Calculated properties

We ran r2SCAN with HSE06 band edges on H_i in orthorhombic Dy2OS2 [No. 62] (in the growth that favours it most) and found that its defect formation energy ΔHD,q (q = +1, EF = EV) is -0.19 eV, its defect formation energy ΔHD,q (q = 0, EF = EV) is 2.59 eV and its defect formation energy ΔHD,q (q = -1, EF = EV) is 3.88 eV.
We ran r2SCAN+rVV10 with HSE06 band edges on Va_Pt in antifluorite K2PtCl6 [No. 225] (in equilibrium with the phases into which the crystal would decompose) and found that its defect formation energy ΔHD,q (q = +2, EF = EV) is 2.74 eV, its defect formation energy ΔHD,q (q = +1, EF = EV) is 3.87 eV, its defect formation energy ΔHD,q (q = 0, EF = EV) is 5.22 eV, its defect formation energy ΔHD,q (q = -1, EF = EV) is 7.30 eV, its defect formation energy ΔHD,q (q = -2, EF = EV) is 9.92 eV and its defect formation energy ΔHD,q (q = -3, EF = EV) is 13.60 eV.
We ran r2SCAN with HSE06 band edges on interstitial H in zircon-type YAsO4 [I41/amd] (in the growth that favours it most) and found that its defect formation energy ΔHD,q (q = +1, EF = EV) is -2.15 eV, its defect formation energy ΔHD,q (q = 0, EF = EV) is 2.12 eV and its defect formation energy ΔHD,q (q = -1, EF = EV) is 6.06 eV.
When Cl_O in orthorhombic RbH2PO2 [No. 62] (in equilibrium with the phases into which the crystal would decompose) is calculated with r2SCAN with HSE06 band edges, the defect formation energy ΔHD,q (q = +1, EF = EV) is -1.04 eV, the defect formation energy ΔHD,q (q = 0, EF = EV) is 2.57 eV and the defect formation energy ΔHD,q (q = -1, EF = EV) is 6.21 eV.
We ran r2SCAN+rVV10 with HSE06 band edges on Sn on Bi's site in SrBi2O4 [C2/m] (site 4i at 0.42 0 0.73, in the growth that favours it most) and found that its defect formation energy ΔHD,q (q = +1, EF = EV) is -0.34 eV, its defect formation energy ΔHD,q (q = 0, EF = EV) is 1.95 eV and its defect formation energy ΔHD,q (q = -1, EF = EV) is 3.81 eV.
When Va_Se in wurtz-kesterite Li2ZnSnSe4 (site 2a at 0.87 0.35 0.75, in the growth that favours it most) is calculated with r2SCAN with HSE06 band edges (remark: further charges may be stable), the defect formation energy ΔHD,q (q = +2, EF = EV) is -0.15 eV, the defect formation energy ΔHD,q (q = +1, EF = EV) is 0.42 eV and the defect formation energy ΔHD,q (q = 0, EF = EV) is 1.20 eV.
When F on Te's site in Ag2Al2TeS3 [C2] (in the growth that favours it most) is calculated with r2SCAN with HSE06 band edges, the defect formation energy ΔHD,q (q = +1, EF = EV) is 0.21 eV, the defect formation energy ΔHD,q (q = -1, EF = EV) is 4.01 eV, the defect formation energy ΔHD,q (q = -2, EF = EV) is 7.03 eV and the defect formation energy ΔHD,q (q = -3, EF = EV) is 9.94 eV.
We ran r2SCAN+rVV10 with HSE06 band edges on Va_H in triclinic C9H21P [No. 2] (site 2i at 0.21 0.45 0.49, in equilibrium with the phases into which the crystal would decompose) and found that its defect formation energy ΔHD,q (q = +1, EF = EV) is 0.76 eV, its defect formation energy ΔHD,q (q = 0, EF = EV) is 1.50 eV and its defect formation energy ΔHD,q (q = -1, EF = EV) is 5.38 eV.